## pyrochlore-type In2Si2O7
r2SCAN shifted to the HSE06 gap results
refractive index at long wavelengths: 1.90
electronic permittivity: 3.62
refractive index at 589 nm: 1.93
Abbe number: 50
onset of direct absorption at 1 per μm: 4.79 eV
computed onset above band gap: 1.08 eV